Calculated properties

Calculations on butanal adsorbed on SiOCH model surface of methylated a-SiO2 (2.8 Si-CH3/nm², 1.4 OH/nm²) (simulation cell cross-section 1.45 nm²) with r2SCAN+rVV10 (remark: one patch of a glass that a learned potential made; the slab may have a lower form) yield a Δμ_z of the cell on adsorption, with z along the outward normal and positive meaning positive end outward of 0.13 e Å, a zero-point vibrational energy correction to E_ads of 0.05 eV and a harmonic adsorption entropy at 250 °C and 1 bar of -175 J/(mol K).